First-principles data

Q: What does PBEsol on r2SCAN+rVV10 geometries give for C-doped SrZrO3 perovskite (1 C replacing Zr per 8 f.u.) (stress-free cell, P1, pseudocubic setting with a ≤ b ≤ c) (remark: not checked against measurements)?
A: The mean Born effective charge of C along a is 1.89 e, the mean Born effective charge of C along b is 2.60 e, the mean Born effective charge of C along c is 3.11 e, the mean Born effective charge of O along a is -2.51 e, the mean Born effective charge of O along b is -2.54 e and the mean Born effective charge of O along c is -2.57 e.